Simulation summary

Q: What does r2SCAN give for KNaReH₉ (Pnma, #62) (T/K = 300)?
A: The frequency below which heat is carried in 100 nm grains (50%) is 42 cm-1 and the frequency below which heat is carried in 100 nm grains (90%) is 73 cm-1.

Task: estimate the r2SCAN result for RhPTe (P2₁3, #198) (T/K = 600).
Answer: frequency below which heat is carried in 100 nm grains (50%) 82 cm-1 and frequency below which heat is carried in 100 nm grains (90%) 141 cm-1

Q: What does r2SCAN give for Cu3FeS4 (P-43m) (at 300 K)?
A: The frequency below which heat is carried in 100 nm grains (50%) is 51 cm-1 and the frequency below which heat is carried in 100 nm grains (90%) is 85 cm-1.

Q: What does r2SCAN give for SrMg₂FeH₈ (P3̄m1, #164) (T/K = 300)?
A: The frequency below which heat is carried in 100 nm grains (50%) is 102 cm-1 and the frequency below which heat is carried in 100 nm grains (90%) is 256 cm-1.